Computed values

SnIn3Co2Cu2 (Pmm2, No. 25), in the Cu2Au2In3Sn lattice by r²SCAN (remark: doubtful: the result may have an error that comes from the set-up or the analysis) -> average Co-site bond length (first coordination sphere) 2.859 angstrom
PtPdCo6Si4 (Pm) by r²SCAN -> average Co-site bond length (first coordination sphere) 2.557 angstrom